DFT results

compound & space group & system & theory & result & expt. \\
\hline
CdGa$_{4}$Bi$_{4}$S & R3m, rhombohedral & (010)-oriented surface, 8.9 Å film & BEEF-vdW & electron affinity 4.0 eV & - \\
rutile tin dioxide & P4$_{2}$/mnm, tetragonal & - & r²SCANh & computed widest gap near the Fermi level 2.628 eV; computed gap between filled and empty levels 2.628 eV & band gap = 3.7 eV (n-type) \\
In2Si2O7 & C2/m & Hg substituting for In, 1 in 6 & DFT-r2SCAN & substitution energy 5.3 eV & - \\
ordered CaSe$_{0.25}$Te$_{0.75}$ & Cmmm, orthorhombic & S$_{\mathrm{Se}}$, 1 in 4 & DFT-HSE06 & substitution energy 0.0 eV & - \\